Computed values

rhombohedral C1 Hf1 Si1 W1 in R3m (-1% equibiaxial strain in (0001)) was studied in DFT-PBEsol, where its computed band gap Eg equals 0.00 eV.